Simulation summary

Q: What does HSE06@PBE give for CdAs2O6 in P-31m (+2.25% uniaxial strain along [0001], other dimensions held)?
A: The calculated smallest direct gap is 4.173 eV.